CdGaSbTe(112̄0) surface in R3m, 8.8 Å slab by TASK => theoretical band-gap energy 1.8 eV
WMo3S2Se6 in Pm, V substituting for Mo (site 2 of 3), 1 in 6 by PET-OMat-S (machine-learned potential) (remark: doubtful: it includes the strain energy of another functional's geometry) => substitutional energy -0.1 eV
Ga₆NSb₂PAs₂ in Pm by SOGGA (remark: doubtful: it includes the strain energy of another functional's geometry) => mixing energy relative to Ga₆NP₃As₂ and Ga₆NSb₃As₂ in the Pm structure 31.02 meV atom⁻¹
YSeF in P4/nmm, Cl substituting for F, 1 in 16 by LDA => theoretical width of the largest electronic gap close to E_F 0.899 eV, theoretical E_gap (HOMO-LUMO) 0.899 eV